DFT results

single Rh adatom on bare C54-TiSi2(001)
functional: r2SCAN+rVV10
remark: the adatom is metastable, as it's lower once it enters or rearranges the surface; the thin slab distorts; the surface is metastable, as it has a lower form
d_min(adatom–Si) at the lowest-energy adsorption site: 2.24 Å
height above the topmost atom of the clean surface at the most stable adsorption site: 1.53 Å
Bader charge in the most favourable adsorption site: -1.37 e
abs(μ_spin) on the adatom (Hirshfeld, lowest site): 0.00 μ_B

single Cu adatom at a B-type step on Cu(111) with 50% Si in the edge row, at every other site
functional: r2SCAN+rVV10
remark: the added element's arrangement is assumed
dNN(Si) at the step foot: 2.35 Å
AIM atomic charge at the step's foot: 0.01 e
size of the Hirshfeld local spin moment at the step foot: 0.00 μ_B

adsorbed Co monomer on fully Cl-capped Si(111) (one Cl per topmost Si)
functional: r2SCAN+rVV10
closest Si separation at the diffusion saddle point (lowest-barrier hop): 2.20 Å
adatom height at the transition state of the easiest hop, relative to the clean surface's outermost atom: -1.18 Å
absolute Hirshfeld spin moment of the adatom at the saddle point of the easiest hop: 1.16 μ_B

one Ni atom adsorbed on bare NiSi(010) (Pnma, b < a and b < c)
functional: r2SCAN+rVV10
remark: the thin slab distorts; the surface is metastable, as it has a lower form
d_min(adatom–Si) at the lowest-energy adsorption site: 2.23 Å
height above the topmost atom of the clean surface at the most stable adsorption site: 0.41 Å
Bader charge in the most favourable adsorption site: -0.36 e
abs(μ_spin) on the adatom (Hirshfeld, lowest site): 0.00 μ_B

a single Al adatom at an A step (with a square microfacet), with Si in every second site of its edge, of Al(111)
functional: r2SCAN+rVV10
remark: the adatom is metastable, as it's lower once it enters or rearranges the surface; the added element's arrangement is assumed
dNN(Si) at the step foot: 2.64 Å
size of the Hirshfeld local spin moment at the step foot: 0.00 μ_B